Simulation summary

| compound | symmetry | system | theory | calculated minimum direct band gap [eV] |
|---|---|---|---|---|
| LaGaSe2 | P21 | at 2 GPa | HISS+SOC | 1.500 |